First-principles data

| Compound | Space group | Case | Functional | Energy per atom referenced to the P3m1 atomic arrangement [meV per atom] |
|---|---|---|---|---|
| trigonal WSSe | P-3m1, #164 | ordered P-3m1 structure with 15% unlike-atom pairs | rev-vdW-DF2 | 2.068 |